mBEEF run on Cu5Si [P-62m] finished: energy of formation = 0.0 eV/atom
PBEsol+DMFT run on CoPd7 [Fm-3m, cubic] finished: largest lasting moment of a d shell in the paramagnet = 1.946 μB, largest instantaneous moment of a d shell = 2.009 μB